First-principles data

monoclinic ZrO2 (space group P21/c), Al substituting for Zr, charge 0, spin 1/2, about C1 symmetry, nucleus: Zr with 7 O at 2.05 to 2.32 Å, 2.32 Å from the atom with the most spin by PBEsol on HSE06 geometries (remark: a lower, rearranged state exists; the isotropic part lacks core polarization) → ⁹¹Zr anisotropic hyperfine coupling constant b (A∥ = a + 2b) 0.41 MHz
HfZrO4 (space group Pc), H interstitial, polar orthorhombic phase, Hf and Zr in alternate (001) planes, charge 0, spin 1/2, about C1 symmetry, nucleus: Zr with 7 O at 2.03 to 2.29 Å, 3.55 Å from the atom with the most spin by HSE06 (remark: hardly checked against measurements for such a metal; this charge is never the stable one; the orbital term is left out, and may be large; the isotropic part lacks core polarization) → ⁹¹Zr anisotropic hyperfine coupling constant b (A∥ = a + 2b) -0.70 MHz